Computed values

DFT-r2SCAN gives the (010) face of Sn4CuNiCa2 [Amm2] (film thickness 6.5 Å) a density of states within about 0.2 eV of the Fermi level of 0.527 states/eV per atom.
r²SCAN+D4 gives the (110) face of TlCdLi2 [F-43m] (film thickness 4.8 Å) a density of states within about 0.2 eV of the Fermi level of 0.344 states/eV per atom.
HSEsol+SOC gives the (11-20) face of InAuPd [R-3m] (film thickness 8.8 Å) a density of states within about 0.2 eV of the Fermi level of 0.271 states/eV per atom.
DFT-HSE06 predicts that the (110) face of Rb3As2 [C2/c] (film thickness 18.9 Å) has a density of states within about 0.2 eV of the Fermi level of 0.678 states/eV per atom.
DFT-PBEsol gives the (110) surface of Nb2Au3 [I4/mmm] (4.1 Å film) a density of states within about 0.2 eV of the Fermi level of 1.253 states/eV per atom.
DFT-PBEsol gives the (101) face of CuW4Ta5 [P4/mmm] (film thickness 12.6 Å) a density of states within about 0.2 eV of the Fermi level of 0.856 states/eV per atom.
DFT-PBEsol predicts that the (001) face of Zn3Ni4Mn2 [C2/m] (film thickness 7.4 Å) has a density of states within about 0.2 eV of the Fermi level of 0.664 states/eV per atom, a spin polarisation near the Fermi level of -20.06 % and a largest spin moment on one atom of 3.099 μB.
rVV10 predicts that a free-standing 2D crystal of PtNbS2Se2 [Pm] (thickness of 3 layers) has a density of states within about 0.2 eV of the Fermi level of 0.570 states/eV per atom.
DFT-r2SCAN gives a (110)-oriented film of SnNbTiHf (thickness ≈ 12 Å, Pb substituted for the outermost Sn) a density of states within about 0.2 eV of the Fermi level of 0.909 states/eV per atom.
HSE12 gives Zr2O [P-3m1] a density of states within about 0.2 eV of the Fermi level of 0.219 states/eV per atom and a mean Fermi velocity of 7.468 10⁵ m/s.
HISS predicts that the (100) face of RuSrPF [P4/nmm] (film thickness 10.0 Å) has a density of states within about 0.2 eV of the Fermi level of 0.108 states/eV per atom.
DFT-PBEsol predicts that the (001) face of Sn2Ag3Au4 [C2/m] (film thickness 17.1 Å) has a density of states within about 0.2 eV of the Fermi level of 0.318 states/eV per atom.